{"formula": "monoclinic In5GaAs2Sb4", "sg": "Cm", "case": "ε_biax = -0.5% in the (010) plane", "xc": "PET-OMat-S (machine-learned potential)", "energy difference ΔE with respect to the unstrained lattice [meV/atom]": 0.422, "mean in-plane stress (negative in compression) [GPa]": -0.413}
{"formula": "antifluorite Mg2C", "case": "uniaxial [111] strain of -2%", "xc": "PBEsol+D3(BJ)", "energy difference ΔE with respect to the unstrained lattice [meV/atom]": 2.831, "uniaxial tensile stress (negative in compression) [GPa]": -3.526}
{"formula": "trigonal CoNi3Cu2", "sg": "P3m1", "case": "uniaxial [11-20] strain of +1.2%", "xc": "PET-OMat-S (machine-learned potential)", "energy difference ΔE with respect to the unstrained lattice [meV/atom]": 1.011, "uniaxial tensile stress (negative in compression) [GPa]": 2.416}
{"formula": "Y5Nb2O12", "sg": "C2/m", "case": "+2% biaxial strain in the (001) plane", "xc": "MACE-MPA-0 (machine-learned potential)", "energy difference ΔE with respect to the unstrained lattice [meV/atom]": 8.341, "mean in-plane stress (negative in compression) [GPa]": 4.708}
{"formula": "Ga5Al3TeSe7", "sg": "P3m1", "case": "-1.5% biaxial strain in the (0001) plane", "xc": "PET-OMat-S+D3(BJ) (machine-learned potential)", "energy difference ΔE with respect to the unstrained lattice [meV/atom]": 3.864, "mean in-plane stress (negative in compression) [GPa]": -1.696}
{"formula": "Zr3Nb3Ir2", "sg": "Pmm2", "case": "+2.25% shear strain between [100] and [001]", "xc": "CHGNet 0.3.0 (machine-learned potential)", "energy difference ΔE with respect to the unstrained lattice [meV/atom]": 0.992, "shear stress σs [GPa]": 0.761}
{"formula": "monoclinic ZnV2O6", "sg": "C2", "case": "uniaxial [100] strain of -3%", "xc": "PET-OMat-S (machine-learned potential)", "energy difference ΔE with respect to the unstrained lattice [meV/atom]": 1.635, "uniaxial tensile stress (negative in compression) [GPa]": -1.266}
{"formula": "tetragonal Cd3Dy", "sg": "I4/mmm", "case": "uniaxial [110] strain of +2.4%, laterally clamped", "xc": "SevenNet-l3i5 (machine-learned potential)", "remark": "doubtful", "energy difference ΔE with respect to the unstrained lattice [meV/atom]": 2.422, "uniaxial tensile stress (negative in compression) [GPa]": 1.357}